When HfTiTa2O8 (I4/mmm) is calculated with MACE-MPA-0 (machine-learned potential) (remark: doubtful: the cell and its end members may not have kept one structure), the excess enthalpy over a mechanical mixture of P4/mmm HfTaO₄ and P4/mmm TiTaO₄ is -10.99 meV/atom.